Computed values

| Formula | System | Method | Mo-N distance in the transition state (breaking bond) [Å] | Magnitude of the transition state's imaginary frequency (rigid slab) [cm-1] | Net Bader charge on the adsorbate in the transition state [e] | Zero-point correction to the forward barrier [eV] |
|---|---|---|---|---|---|---|
| reaction Mo((CH3)3CN)2(N(CH3)2)2* → Mo((CH3)3CN)2(N(CH3)2)* + N(CH3)2* on Mo(110) precovered with 3.4 N(CH3)2 per nm² | surface cell area 1.75 nm² | rev-vdW-DF2 | 2.48 | 153 | -1.26 | 0.06 |
| *Mo(NH₂)(CO)₂ → *Mo(CO)₂ + *NH₂ on β-Mo₂N(001) (Mo/N-terminated) | - | rev-vdW-DF2 | 3.07 | 190 | -1.54 | 0.00 |